Compound, Space group, System, Functional, Remark, Result
CrAgGe2, Pbcm, -, DFT (r2SCAN), -, theoretical band gap 0.00 eV
(201) ScPtGa surface, #62, -, DFT (r2SCAN), -, E_vac − EF 3.76 eV
MnZrO4, I41md, -, DFT (r2SCAN), -, bulk elastic modulus 220 GPa
Ag2ZnPtS4, #13, -, r²SCAN+rVV10, -, theoretical lowest direct bandgap 0.62 eV
Ge3MoN4, R-3m, -, DFT (r2SCAN), -, ΔEf -0.05 eV per atom
BiNbO5, #144, -, r²SCAN+rVV10, the magnetic order is undecided, magnetic moment per atom 0.05 μ_B/atom
In5C3, C2, -, DFT (r2SCAN), -, cell volume per atom 20.7 Å³ per atom
CrVTe4, #62, -, r²SCAN+rVV10, -, ΔEf -0.44 eV per atom
Ag2CoGe2Te5, #14, -, r²SCAN+rVV10, the magnetic order is undecided, "maximum on-site magnetic moment 1.20 μB; magnetisation μ0M 0.05 T; abs(P(EF)) 65 %; lowest energy among non-FM spin configurations, referenced to FM 0.0 meV per magnetic atom"
Ca2Ga2Te5, Pna21, no spin, DFT (r2SCAN), -, cell volume per atom 33.2 Å³ per atom
CrFeAs2, #58, -, DFT (r2SCAN), the magnetic order is undecided, magnetic moment per atom 1.40 μ_B/atom
WPt3, I4/mmm, -, DFT (r2SCAN), -, ΔEf -0.25 eV per atom
Ca2Nd2Cu3O8, #139, -, DFT (r2SCAN), -, bulk elastic modulus 146 GPa
MgMo3Co4Ge4, #215, -, r²SCAN+rVV10, -, bulk elastic modulus 190 GPa
(212) ZrIr2Pt surface, #123, -, DFT (r2SCAN), -, specific surface energy 2.72 J m-2
(001) Rb3Hg2 surface, #71, -, DFT (r2SCAN), -, specific surface energy 0.11 J m-2